First-principles data

Q: What does r²SCAN+rVV10 with HSE06 band edges give for P-43m Cu3VS4(100) on P63mc MgTe(11-20)?
A: The VBO (Cu₃VS₄ relative to MgTe) is -0.09 eV and the CBO (Cu₃VS₄ relative to MgTe) is -1.21 eV.

Q: What does r²SCAN with HSE06 band edges give for Nb3Ga on O-terminated diamond(110) (remark: this method failed its lab check)?
A: The n-type barrier height is 3.23 eV and the p-type barrier height is 2.07 eV.